Computed values

compound & space group & functional & remark & formation energy per atom [eV atom⁻¹] \\
\hline
Al$_{8}$RhY$_{2}$ & P4/mmm & r²SCAN+D3(BJ)-ATM & - & -0.6 \\
Zr$_{4}$GeC$_{2}$S & P-6m2 & rMS-RPBEl & doubtful: it includes the strain energy of another functional's geometry & -1.1 \\
Zn$_{3}$Pt$_{12}$V & P4/mmm & DFT-r2SCAN & - & -0.4 \\
Bi$_{2}$ZnCaBa & Cmc2$_{1}$ & r²SCAN+SOC & doubtful: it includes the strain energy of another functional's geometry & -0.9 \\
BiCu & Pmma & r²SCAN+D4+SOC & - & 0.1 \\
SnZrLaKO$_{6}$ & I-4 & TPSS & doubtful: it includes the strain energy of another functional's geometry & -2.7 \\
InAg$_{2}$ & I4$_{1}$/amd & DFT-r2SCAN & - & 0.0 \\
Li3AlGa2O6 & C2/m & SevenNet-0 (machine-learned potential) & - & -2.2 \\
VWGeSi3 & P4mm & DFT-PBEsol & - & -0.4 \\
RuNi2Cu2 & R-3m & DFT-HSE06 & doubtful: it includes the strain energy of another functional's geometry & 0.2 \\
Sr$_{2}$CsO$_{6}$I & R3 & DFT-r2SCAN & doubtful: two programs disagree under PBEsol & -1.9 \\
Ga$_{3}$ZnCa & I-4m2 & DFT-PBEsol & - & -0.4 \\